Computed values

Calculations on the (103) surface plane of CsBaAs (cesium barium arsenide) (P4/nmm) with r²SCAN+rVV10 yield a γ_surf of 0.36 J/m2. Calculations on CdAl2Te4 (I-42m) with DD-r²SCANH with spin-orbit coupling yield a DD-r²SCANH direct–fundamental gap difference Eg,dir − Eg of 0.00 eV.